Simulation summary

Q: What does mBJ give for BiInO4 (Cmmm)?
A: The calculated mBJ band gap indirectness (E_dir − E_g) is 0.00 eV.

Q: What does mBJ give for Mg2Cd3Se5 (I-4m2)?
A: The calculated mBJ band gap indirectness (E_dir − E_g) is 0.00 eV.

Q: What does mBJ give for triclinic In7RhSe20 (P1, triclinic)?
A: The calculated mBJ band gap indirectness (E_dir − E_g) is 0.10 eV.

Task: estimate the mBJ result for monoclinic ZnBeSi2N4 (P21, monoclinic).
Answer: calculated mBJ band gap indirectness (E_dir − E_g) 0.20 eV